formula	system	method	remark	result
CH3NH2* dissociation into CH2NH2* + H* on ScSi(010) (Sc/Si termination, c < a < b setting)	-	rev-vdW-DF2	this method missed its lab check; the program warned about an electronic state	barrier height from the adsorbed reactant to the transition state 1.18 eV
MoBr* dissociation to Mo* and Br* on the Si-terminated Mo3Si(110) surface	-	rev-vdW-DF2	this method missed its lab check	barrier height from the adsorbed reactant to the transition state 0.85 eV
CH3C(N)NC(CH2)O(ads) → CH3C(N)NC(CH)O(ads) + H(ads) on the Cu(111) surface	-	optB88-vdW//rev-vdW-DF2	the same calculation in rev-vdW-DF2 missed its lab check	barrier height from the adsorbed reactant to the transition state 1.46 eV
elementary step CH2N* → HCN* + H* on the Si-terminated (210) surface of TiSi (cell with b < c < a)	-	rev-vdW-DF2	this method missed its lab check	barrier height from the adsorbed reactant to the transition state 1.30 eV
the reaction CHC* → CH* + C* on Si-terminated CoSi2(111)	-	optB88-vdW//rev-vdW-DF2	the same calculation in rev-vdW-DF2 missed its lab check	barrier height from the adsorbed reactant to the transition state 1.94 eV
the reaction SiCl3N(CH3)2* → N(CH3)2* + SiCl3* on Ni-terminated δ-Ni2Si(100) (axes b < a < c)	-	RPBE//rev-vdW-DF2	DFT didn't follow the whole path	barrier height from the adsorbed reactant to the transition state 1.07 eV; E_a,app (from the gas-phase reactant) 1.11 eV
reaction AlH3(N(CH3)3)* → AlH2(N(CH3)3)* + H* on Al-terminated RuAl(100) precovered with 22.3 Ru per nm²	slab area 1.07 × 10⁻¹⁴ cm² per cell	r²SCAN+rVV10//rev-vdW-DF2	the same calculation in rev-vdW-DF2 missed its lab check on clean surfaces' barriers; a bond is so stretched that an adsorbate may be little more than its pieces; the program warned about an electronic state; a pose with a barely broken bond is lower; an adsorbed state may be short-lived; it may split as it lands; may include the slab's own magnetism; the layer is metastable	barrier height from the adsorbed reactant to the transition state 0.45 eV
splitting of surface-bound SiCl2N(C(CH3)(NCH(CH3)2))(CH(CH3)2) into surface-bound SiCl2 and N,N'-diisopropylacetamidinate fragments on the Si-terminated (111) face of NiSi2	iPr-amd: N,N'-diisopropylacetamidinate	optB88-vdW//rev-vdW-DF2	the same calculation in rev-vdW-DF2 missed its lab check	barrier height from the adsorbed reactant to the transition state 0.91 eV
surface reaction Al(C2H5)2F_ads → Al(C2H5)F_ads + C2H5_ads at the Al/Rh-terminated (110) surface of RhAl	-	r²SCAN+rVV10//rev-vdW-DF2	the same calculation in rev-vdW-DF2 missed its lab check	barrier height from the adsorbed reactant to the transition state 0.15 eV; E_a,app (from the gas-phase reactant) -2.07 eV
the reaction AlH3(N(CH3)3)* → AlH3* + N(CH3)3* on Al/Co-terminated CoAl(110)	-	optB88-vdW//rev-vdW-DF2	the same calculation in rev-vdW-DF2 missed its lab check; it probably has a faster way to split	barrier height from the adsorbed reactant to the transition state 0.76 eV; E_a,app (from the gas-phase reactant) -2.53 eV
the reaction Ru(EtCp)(dmpd)* → Ru(dmpd)* + (EtCp)* on Ru(10-15)	dmpd: 2,4-dimethylpentadienyl	r²SCAN+rVV10//rev-vdW-DF2	the same calculation in rev-vdW-DF2 missed its lab check; DFT didn't follow the whole path; an earlier saddle may be higher	barrier height from the adsorbed reactant to the transition state 0.04 eV; E_a,app (from the gas-phase reactant) -4.66 eV
the reaction PF* → F* + P* on Al/Ir-terminated IrAl(110)	-	r²SCAN+rVV10//rev-vdW-DF2	the same calculation in rev-vdW-DF2 missed its lab check; an adsorbate has partly split; the saddle has no imaginary mode on a rigid slab; the saddle is mainly another motion than the bond's breaking	barrier height from the adsorbed reactant to the transition state 0.09 eV
B–F bond cleavage in adsorbed BF on Ir(211), leaving B* and F*	-	RPBE//rev-vdW-DF2	the barrier may be too low, as DFT didn't follow the whole path	barrier height from the adsorbed reactant to the transition state 1.72 eV
HF* dissociation to F* and H* on the Al-terminated Al3Ta(110) surface	-	rev-vdW-DF2	this method missed its lab check	barrier height from the adsorbed reactant to the transition state 0.11 eV; E_a,app (from the gas-phase reactant) -0.19 eV
scission of a ring bond in cyclo[C(CHC)CHCHCHCH]*, yielding CHCHC(CHC)CHCH*, on Ni(111)	-	rev-vdW-DF2	this method missed its lab check	barrier height from the adsorbed reactant to the transition state 0.99 eV
surface reaction Mo(CO)4(ads) → Mo(CO)3(ads) + CO(ads) on Mo/N-terminated β-Mo2N(001)	-	RPBE//rev-vdW-DF2	a bond is so stretched that an adsorbate may be little more than its pieces; a ligand is bound by another atom than usual; the saddle has no imaginary mode on a rigid slab	barrier height from the adsorbed reactant to the transition state 0.43 eV